Computed values

BEEF-vdW predicts that LiNaBi2Se4 in P2/m has a calculated band gap of 1.20 eV.